DFT results

Si–H bond scission by HCl(aq) in the Si(SiH3)3–H cluster model of Si, 3 further explicit waters, etchant at 1 mol/L, its parts already together, direct path with no adduct; PBE0-D3(BJ)/SMD//B3LYP-D4 (remark: this method missed its lab check; the change with temperature is unreliable); log10(k_Eyring/s⁻¹) per bond at 80 °C with 1 mol/L pre-associated etchant -2.7